[HSE06 (relaxed in HSE06)] a-SnO2:H_i, mean over sites (remark: a learned potential made the glass; not checked against measurements; the RPA puts such levels lower in energy; some of its traps are shallow in r2SCAN, and may ionise in a larger cell): (+/−) defect level below the bottom of the conduction band = -0.78 eV, EC − ε(+1/-1) after any downhill hop in each charge state = -0.79 eV
[r2SCAN] Si at the Σ5 (001) twist grain boundary in fcc Ir, 1.35 solute atoms per nm² (remark: this method missed its lab check): minimum segregation energy over all sites, relative to the most stable bulk Ir site (negative if bound) = -0.76 eV
[rev-vdW-DF2] HCOO adsorbate on ruthenium (10-15) with ethylbenzene preadsorbed at an areal density of 1.8 nm⁻², 1.69 nm² cell, PhEt: ethylbenzene (remark: this method missed its lab check on clean surfaces; the clean surface's cell may differ in width): shift in adsorption energy vs. the clean surface (positive if weaker) = -0.30 eV
[PBEsol] SiO2(101) (α-cristobalite, 4.9 single silanols/nm²), band of the antisymmetric N-C stretch of CH3 bonded to N (3 modes per cell) at the reacting site after the step La-O-H* + Hf(NMe2)4 → La-O-Hf(NMe2)3* + HNMe2 (earlier: LaCp3 binds at O-H and loses Cp as CpH, then H2O replaces the grafted group's Cp with OH, releasing CpH (twice)), 1.6 nm² cell (remark: another conformer than in r2SCAN+rVV10; other bonds also changed, which the equation doesn't show; the product may have lower forms): mean length of the bonds involved in the stretch = 1.449 Å